Computed values

Crystal  Functional  Remark  Result  expt.
amorphous Si0.8Zn0.2O1.8 in contact with 4H-SiC  r²SCAN with hybrid band edges  a learned potential made the glass  valence-edge offset (barrier for holes) 3.02 eV  -
Bi2Se3O10(100) grown on cubic ZnS(110)  r²SCAN+rVV10  -  work of interfacial separation 0.362 J/m²; shortest distance across the interface 2.08 Å; potential step due to the interface dipole 0.353 eV  -
Ca3Hf on amorphous Al2O3  r²SCAN  a learned potential made the glass  Φm,vac (separated metal slab) 2.78 eV  -
P21/c XeF4(10-2) on Pm-3m BaSnO3(110)  r²SCAN+rVV10 with HSE06 band edges  -  valence band offset of XeF4 with respect to BaSnO3 -0.535 eV; conduction band offset of XeF4 with respect to BaSnO3 1.53 eV  -
Al(111)/GaSb(110) interface  r²SCAN+rVV10 with HSE06 band edges  this method failed a lab check: a barrier's change between two metals on one substrate  electron barrier height 0.452 eV; hole barrier height 0.162 eV  Al on GaSb: Schottky barrier for electrons = 0.6 eV (300 K, n-type; average where reported values spread)
Rh(001) deposited on PbF2(110) (fluorite structure)  r²SCAN+rVV10 with HSE06 band edges  -  electron barrier height 2.53 eV  -
YPtSb(110) grown on InP(110)  r²SCAN+rVV10  -  work of interfacial separation 1.28 J/m²; shortest distance across the interface 2.45 Å; potential step due to the interface dipole -0.716 eV  -
Fm-3m TmN(100) on P63/mmc WSe2(0001)  r²SCAN+rVV10 with HSE06 band edges  4f levels left out  valence band offset of TmN with respect to WSe2 0.737 eV; conduction band offset of TmN with respect to WSe2 0.256 eV  -
BaCo gate on amorphous ZrO2  r²SCAN with HSE06 band edges  a learned potential made the glass; doubtful  hole barrier height 4.36 eV  -
Ag(111) deposited on Nb2O5(110) (B-type pentoxide structure)  r²SCAN+rVV10  this method failed a lab check: a work of adhesion's change between two substrates  work of separation (WoS) 0.730 J/m²; interfacial work of adhesion (bounded above by 2γ of the metal) 0.734 J/m²; equilibrium contact angle 114 °  -
ZnxCd1−xSe (x = 0.4375)/Cd0.8125Mg0.1875S0.625Se0.375 heterostructure, coherently strained to (001)-oriented InP  HSE06 + SOC  -  conduction band offset of Cd0.8125Mg0.1875S0.625Se0.375 with respect to Zn0.4375Cd0.5625Se 0.0115 eV; valence band offset of Zn0.4375Cd0.5625Se with respect to Cd0.8125Mg0.1875S0.625Se0.375 0.408 eV; calculated bandgap of Zn0.4375Cd0.5625Se 1.68 eV; calculated bandgap of Cd0.8125Mg0.1875S0.625Se0.375 2.10 eV  -
amorphous Hf0.6Ta0.4O1.6N0.4 in contact with GaN  r²SCAN with hybrid band edges  a learned potential made the glass  valence-edge offset (barrier for holes) 0.252 eV  -
CuZn(110) deposited on ThO2(111) (fluorite structure)  r²SCAN+rVV10  -  interfacial spacing d 2.38 Å  -
Ag(100) grown on RbCaF3(100)  r²SCAN+rVV10  -  shortest distance across the interface 2.79 Å; potential step due to the interface dipole 1.22 eV  -
ZrNi3(10-10) grown on PbSe(100), lattice match 3  r²SCAN+rVV10  this method failed a lab check: work of separation  work of interfacial separation 2.02 J/m²  -
body-centered cubic W(111) grown on CaGa4O7(20-1)  r²SCAN+rVV10  -  shortest distance across the interface 1.89 Å; potential step due to the interface dipole 0.638 eV  -
Nb2GaC(0001) grown on Al(111)  r²SCAN+rVV10  -  work of interfacial separation 3.84 J/m²; shortest distance across the interface 2.67 Å; contact potential difference (CPD) 0.630 eV  -
Sn/AlP(110) Schottky contact  r²SCAN  -  interfacial energy 0.791 J/m²  -
Li3PO4(101) deposited on InP(100)  r²SCAN+rVV10 with HSE06 band edges  -  valence band offset of Li3PO4 with respect to InP -3.61 eV; conduction band offset of Li3PO4 with respect to InP 2.98 eV  -
Si2N2O(110) deposited on GaF3(01-12)  r²SCAN+rVV10 with HSE06 band edges  -  valence band offset of Si2N2O with respect to GaF3 3.29 eV; conduction band offset of Si2N2O with respect to GaF3 2.18 eV  -
1L-Bi2Te3 on a TaC(100) electrode  r²SCAN+rVV10  -  unrelaxed separation energy per unit area 0.661 J/m²; height of the monolayer above the substrate surface 3.04 Å; work function Φ of the contact 3.64 eV; shift of the vacuum level caused by the 2D overlayer 0.514 eV  -
Fm-3m Pt(111) on Fm-3m DyH2(111)  r²SCAN+rVV10  -  work of interfacial separation 3.86 J/m²; shortest distance across the interface 2.67 Å; contact potential difference (CPD) 2.92 eV  -
Pd(001) deposited on YOF(0001) (rhombohedral oxyfluoride structure)  r²SCAN+rVV10  -  interfacial spacing d 2.29 Å  -
NaBr(100) deposited on Rb2HgO2(001)  r²SCAN+rVV10 with HSE06 band edges  -  valence band offset of NaBr with respect to Rb2HgO2 -2.05 eV; conduction band offset of NaBr with respect to Rb2HgO2 -0.104 eV  -
monoclinic MoO2(010) grown on cubic HfO2(111)  r²SCAN+rVV10  -  shortest distance across the interface 1.80 Å; potential step due to the interface dipole 1.00 eV  -
Mg(10-11) grown on CuTe(001)  r²SCAN+rVV10  -  work of interfacial separation 0.826 J/m²; shortest distance across the interface 2.89 Å; contact potential difference (CPD) -0.849 eV  -
R-3m KNdS2(0001) on P63/mmc MoTe2(0001), fit 2  r²SCAN+rVV10  -  work of interfacial separation 0.214 J/m²; shortest distance across the interface 3.46 Å; potential step due to the interface dipole -1.89 eV  -
Fm-3m LaSe(100) on P42/mnm NiF2(100)  r²SCAN+rVV10  this method failed a lab check: work of separation  work of interfacial separation 1.21 J/m²  -
rhombohedral Ga2O3(01-12) deposited on YTaO4(001)  r²SCAN+rVV10 with HSE06 band edges  -  valence band offset of Ga2O3 with respect to YTaO4 -0.599 eV; conduction band offset of Ga2O3 with respect to YTaO4 -1.60 eV  -
ZrC(100) grown on AgLaOS(001)  r²SCAN+rVV10  -  shortest distance across the interface 2.19 Å; potential step due to the interface dipole -0.526 eV  -
CsCl(110) grown on TlSe(110)  r²SCAN+rVV10  -  work of interfacial separation 0.300 J/m²; shortest distance across the interface 3.10 Å; potential step due to the interface dipole -0.863 eV  -
body-centered cubic W(100)/GeS(100) interface  r²SCAN+rVV10 with HSE06 band edges  this method failed a lab check: a barrier's change between two metals on one substrate  electron barrier height 0.452 eV; hole barrier height 1.24 eV  -